DFT results

hydroxylated monoclinic HfO2(001), with 7.6 bridging OH per nm², recoil ejection of OH from the surface, kick along the outward normal to the group OH as a whole, which has 2 O-Hf bonds to the surface and whose O lies 0.51 Å below the highest atom, 1.06 nm² cell at 0 K by r2SCAN => mean length of its O-Hf bonds to the surface (before the kick) 2.16 Å, O-H bond length within the group (before the kick) 0.96 Å, net charge of the group from Bader analysis before the impulse -0.67 e, pre-recoil Bader charge Q_B of the O that receives the kick -1.33 e, pre-recoil average Bader net charge of the hafnium atoms bonded to it 2.61 e